Simulation summary

Compound, Space group, Functional, Remark, Result
Nb3W5, Pmm2, N12, -, density of states within about 0.2 eV of the Fermi level 0.817 states/eV per atom
ScGa2Al3 intermetallic, "P-4m2, no. 115", SevenNet-0 (machine-learned potential), without LO-TO splitting, highest zone-center phonon frequency 278 cm-1